Computed values

[LAK on r2SCAN geometries] In-Ga-Zn oxide (amorphous, 1:4:1 metal atomic ratio), O atom (bonded to 1 In and 2 Ga at 1.82 to 2.17 Å), no defects, quench #3 (remark: such values missed their lab check; a learned potential made the glass): ¹⁷O quadrupolar coupling constant C_Q = 4.00 MHz
[HISS] cassiterite (SnO2), Va_Sn, total magnetic moment 1 μB for q = -1 and 2 μB for q = -2, metastable configuration at q = -1 (remark: may be a broken-symmetry spin state; one charge is never the lowest (negative U); such barriers missed their lab check, and real ones can be far lower): E_b,n (classical, CC diagram, q = -1 before capture) = 0.01 eV, Marcus barrier for electron capture in charge state -1 = 0.02 eV, non-radiative hole-capture barrier by Marcus theory, starting from charge state -2 = 0.17 eV
[HSE06 ΔSCF on r2SCAN geometries] In-Ga-Zn oxide (amorphous, 2:1:1 metal atomic ratio), Zn atom (neighbours O at 1.82, 1.95, 2.01 and 2.12 Å; nearest metal Ga at 2.83 Å; 3.87 Å from the defect) at interstitial H (charge +1; as a hydroxyl; nearest metals Zn at 2.5 Å, In at 2.5 Å, Ga at 2.7 Å, In at 2.7 Å and In at 2.9 Å) (remark: not checked against measurements; a learned potential made the glass; includes a lasting rearrangement of the glass; without the cell's charged background, about 0.2 eV higher per unit of positive charge): Zn 2p chemical shift in binding energy, referenced to the average of all Zn sites in the defect-free film = -0.04 eV
[PW6B95-D3(BJ)//ωB97X-D3(BJ)] exchange reaction ScBr3(g) + SiH(CH3)3(g) → ScHBr2(g) + SiBr(CH3)3(g) (remark: not checked against measurements): enthalpy change of the reaction at 298 K = 114.1 kJ/mol
[PBEsol on r2SCAN+rVV10 geometries] ferroelectric Pca2_1 ZrO2(111) film sandwiched between Ru(0001) electrodes under short-circuit conditions, 6 cation planes thick, hcp Ru strained to fit the film, abrupt single-domain model, polarization counted from cubic fluorite, with 1/2 O removed and 1/2 F added for each outermost cation at its top interface (remark: not checked against measurements): difference in electron barrier height averaged over both contacts (upward minus downward polarisation) = 0.02 eV, ΔE (P_up state minus P_down state) = -0.14 J/m^2
[transition-state theory on HSE06-D3(BJ) on r2SCAN+rVV10 geometries] one S guest atom on free-standing monolayer h-BN containing a four-atom pore (one N site and its three neighbours) with 6 rim O substituents (remark: not checked against measurements; a lower path may be missing; the atom probably desorbs more easily than it passes; rough, by a factor of ten or more; no tunnelling): log10 of the jump frequency in s⁻¹ from the landing site over the through-membrane barrier at 25 °C = -5.6, log10 of the jump frequency in s⁻¹ from the landing site over the through-membrane barrier at 400 °C = 3.6
[RPBE-D3//r2SCAN+rVV10] EtSH adsorbed on diamond(111), with one H on each top C atom, non-dissociative adsorption, θ = 1.14 nm⁻² (remark: not checked against measurements): adsorption energy (negative if bound) = -0.31 eV
[harmonic transition-state theory on optB88-vdW//rev-vdW-DF2] the reaction CH3CH2I* → CH3CHI* + H* on Ru(0001) precovered with 1.3 dmbd per nm², 1.59 nm² cell, dmbd: 2,3-dimethylbutadiene (remark: the same calculation in rev-vdW-DF2 missed its lab check on clean surfaces' barriers; any barrier to entering the layer is left out; only an estimate, as no saddle converged; further bonds break past the saddle): log10(s_r) at 300 °C, with s_r the reactive sticking coefficient without blocking by the layer = -5.1
[HSE06 on r2SCAN geometries] a-InGaZnO4 (cooling rate 3 K/ps), O atom (bonded to 1 Ga and 3 Zn; 4.00 Å from the defect) at an O vacancy (charge 0; the missing O was bonded to 2 In and 2 Zn; nearest metals In at 1.9 Å, In at 1.9 Å, Zn at 2.2 Å, Zn at 2.3 Å and Ga at 3.4 Å) (remark: such values missed their lab check; a learned potential made the glass): ¹⁷O quadrupolar coupling constant C_Q = 3.15 MHz
[r2SCAN+rVV10//rev-vdW-DF2] reaction Al(CH3CH(CH2)CH3)2(hfac)* → Al(CH3CH(CH2)CH3)2* + hfac* on Al/Cu-terminated θ-CuAl2(101), hfac: hexafluoroacetylacetonate (remark: this method puts whole depositions too far uphill; the surface itself rearranges): ΔE_rxn (species adsorbed separately) = 0.41 eV
[HSE06 on r2SCAN geometries] a-In-Zn-O (cation ratio In:Zn = 5:1), O atom (bonded to 2 In and 1 Zn; 3.46 Å from the defect) at an O vacancy (charge +2; the missing O was bonded to 4 In; nearest metals In at 2.3 Å, In at 2.7 Å, In at 2.7 Å, In at 2.8 Å and In at 3.4 Å) (remark: such values missed their lab check; a learned potential made the glass): ¹⁷O quadrupolar coupling constant C_Q = 4.70 MHz
[PBEsol] rs-MgO (16-f.u. supercell, 4 Mg replaced with Be), single SQS cell, (111) film strained to the NbN substrate lattice, space group P1, pseudocubic a ≤ b ≤ c (remark: not checked against measurements; the rock-salt cell is probably only metastable; the rock-salt cell is far from its ideal form; for one orientation of the dopants; the film keeps a shear from its dopants' order): a = 4.255 Å, length of lattice vector b = 4.272 Å, c = 4.460 Å
[r2SCAN on r2SCAN+rVV10 geometries] Co(0001) (clean surface), surface Co atom (bonded to 9 Co, and to C of the adsorbate; level with the adsorbate-free surface's top heavy atom; one of 8 alike) beside the adsorbed product of the step AlMe* → Al* + Me* (earlier: AlMe3 monomer dissociates at its bond to Me, then the fragment gives Me to the face), surface concentration Γ = 1.19 nm⁻² (remark: the product may have lower forms): Co Bader charge (ground state) = 0.11 e, QTAIM charge of Co in the presence of the core hole, including the hole's charge = -0.01 e, ground-state spin moment on the cobalt atom = 1.83 μ_B, spin magnetic moment localised on the cobalt site with the core-level vacancy present = 0.48 μ_B
[HSE06 on r2SCAN geometries (VASP)] AlN (space group F-43m), Sn_Al at the (111) intrinsic stacking fault, +1 charge state, referenced to the corresponding bulk site on the energetically favored side of the polar fault (remark: not checked against measurements; uncertain by about 0.02 eV from the potential step across the fault): E_seg (hexagonal stacking, 0.3 Å from the fault midplane toward the cation face) = 0.373 eV, relative defect energy ΔE at a hexagonal (h) site 2.2 Å from the fault mid-plane towards the anion-polar face = 0.509 eV, site energy at 2.8 Å from the fault center toward the cation face (cubic stacking) = 0.113 eV
[r2SCAN + defect scattering theory] LaAl2 (space group Fd-3m), Va_Al–C_i center (remark: not checked against measurements; probably only metastable against splitting into two defects): dρ_0/dc (c → 0) = 48.9 μΩ cm per at.%
[rev-vdW-DF2] Mn_4 cluster on the clean GaAs(110) surface, adsorbed without reacting with the surface (remark: the same calculation in r2SCAN+rVV10 missed its lab check; an atom lies within the surface; may include a change of the surface itself; rests on an intact structure that is metastable against reacting with the surface; its magnetic state differs between methods; the flat form isn't level): heaped or upright form energy, taken relative to the flat-lying form = 0.24 eV